## PtYAs(10-10) slab in P6_3/mmc, No. 194, 0.5 Y (out of 2 Y) termination above Pt (out of PtAs), As (out of PtAs), 1.5 Y (out of 2 Y) and PtAs
r2SCAN results
surface energy: 1.46 J/m²